DFT results

VFeN2 (R-3m, No. 166) was studied in MACE-MPA-0 (machine-learned potential) (remark: doubtful: it relaxed to a cell whose proportions differ from the given one's by over 8%), where its ΔHf equals -0.41 eV/atom. Within r2SCAN meta-GGA, AlGa3O6 (Cm, No. 8) (remark: doubtful: it includes the strain energy of another functional's geometry) is found to have a ΔHf of -2.41 eV/atom. GaInTe3 (R32, No. 155) was studied in GGA-PBEsol (remark: doubtful: it includes the strain energy of another functional's geometry), where its ΔHf equals -0.14 eV/atom. GePbCSn (P3m1, No. 156) was studied in GGA-PBE (remark: doubtful: it includes the strain energy of another functional's geometry), where its ΔHf equals 0.85 eV/atom. Within GGA-PBE, NbSiC2 (P63mc, No. 186) is found to have a ΔHf of 0.10 eV/atom. Ga5P4As (I-4m2, No. 119) was studied in PBE+D3 (remark: doubtful: it includes the strain energy of another functional's geometry), where its ΔHf equals -0.42 eV/atom. AlLaSrO4 (I4mm, No. 107) was studied in GGA-PBE, where its ΔHf equals -3.11 eV/atom. Within TPSS, Mn3CrO6 (R3, No. 146) (remark: doubtful: it includes the strain energy of another functional's geometry) is found to have a ΔHf of -1.78 eV/atom.